Compound & Functional & Remark & Activation barrier from the adsorbed reactant [eV] \\
\hline
bond scission of adsorbed CH$_{3}$CHI that gives CH$_{3}$CH* and I* on copper (111) & rev-vdW-DF2 & this method missed its lab check & 0.10 \\